melt-quenched amorphous InGaZnO₄ (quench rate 270 K/ps), In atom (bonded to 5 O; 3.71 Å from the defect) at interstitial H (charge +1; as a hydroxyl; nearest metals Zn at 2.5 Å, Ga at 2.6 Å, In at 2.6 Å, Zn at 2.9 Å and In at 3.1 Å); HSE06 on r2SCAN geometries (remark: such values missed their lab check, which had only other elements; a learned potential made the glass); quadrupole coupling C_Q of ¹¹⁵In 232 MHz